{"compound": "pyrite-type rhodium diselenide", "method": "rev-vdW-DF2", "spin moment of rhodium [Bohr magnetons]": 0.00}
{"compound": "B2 RhY", "method": "revPBE+D3", "spin moment of rhodium [Bohr magnetons]": 0.00}